First-principles data

1. amorphous InGaZnO4, O atom (bonded to 1 Ga and 2 Zn; to 1 In, 1 Ga and 2 Zn without the defect; 2.90 Å from the defect) at an O vacancy (charge +2; the missing O was bonded to 1 Ga and 2 Zn; nearest metals Zn at 2.2 Å, Ga at 2.5 Å, Zn at 2.8 Å, Ga at 3.1 Å and Ga at 3.5 Å): DFT (r2SCAN) (remark: such values missed their lab check; a learned potential made the glass) ¹⁷O quadrupole coupling constant (C_Q) 4.18 MHz, EFG asymmetry parameter η 0.76